First-principles data

At the DFT (LDA) level, Cs2Hg3Zr2S8 (No. 2) (remark: doubtful: it includes the strain energy of another functional's geometry) shows an E_f of -1.02 eV/atom.
At the DFT (LDA) level, La2CdAl7 (P4mm) shows an E_f of -0.36 eV/atom.
At the TM level, TiNiPd2 (No. 123) shows an E_f of -0.54 eV/atom.
According to SOGGA, Zr3CN (R-3) has an E_f of -1.15 eV/atom.
According to MACE-MPA-0 (machine-learned potential), GaAlTeSSe (P1) has an E_f of -0.64 eV/atom.
According to RPA@r2SCAN, KTlH2F4 (I422) has an E_f of -2.04 eV/atom.
At the DFT-r2SCAN level, Nb3CoIr2Al6 (Cmmm) shows an E_f of -0.63 eV/atom.
According to rVV10, Cr2RhAu5 (No. 139) (remark: doubtful: it includes the strain energy of another functional's geometry) has an E_f of 0.13 eV/atom.
At the rMS-RPBEl level, MgSbAs (No. 24) shows an E_f of -0.27 eV/atom.
At the DFT-r2SCAN level, GaB3As3Sb (No. 156) shows an E_f of 0.08 eV/atom.
According to PET-MAD-S 1.6 (machine-learned potential), NbWVC3 (No. 38) has an E_f of -0.30 eV/atom.
According to BEEF-vdW, ordered Hf1.5Zr0.5CN (No. 99) has an E_f of -1.39 eV/atom.
According to DFT-PBEsol, CsVSe3 (C2221) has an E_f of -0.89 eV/atom.
According to r2SCAN+rVV10, ordered Sn0.25Ge0.75O (No. 1) has an E_f of -1.30 eV/atom.
According to DFT-r2SCAN, AgSn2Sb (No. 160) has an E_f of 0.17 eV/atom.
According to DFT-PBEsol, MgPtPd2 (No. 123) has an E_f of -0.49 eV/atom.